DFT results

[r2SCAN] Cu6Zn5Ge(0 0 1) surface (P2/m), 19.1 Å slab: density of states N(E) averaged over approximately EF ± 0.2 eV = 0.276 states/eV per atom
[r2SCAN] ordered Ga0.25Al0.75As (P3m1): lattice constant a = 4.004 angstrom, cell parameter along the c axis = 13.17 angstrom
[PBEsol] ScPtAgZn (F-43m) (remark: without LO-TO splitting): maximum zone-center phonon frequency (no LO-TO splitting) = 240 cm-1
[PBEsol] WRuO4 (Cmmm), neutral Ru antisite on the W site, 24-atom supercell, referenced to the pure elements: defect formation energy = 2.6 eV